DFT results

a single W dopant replacing a host atom 4.4 Å under the Ru(10-11) surface was studied in rev-vdW-DF2, where its W height above the topmost atoms of the clean surface equals -4.36 Å, its W off-centering distance equals 0.02 Å, its W–Ru nearest-neighbour distance equals 2.65 Å, its Bader effective charge of W equals 0.81 e and its largest shift in a host atom's position equals 0.03 Å.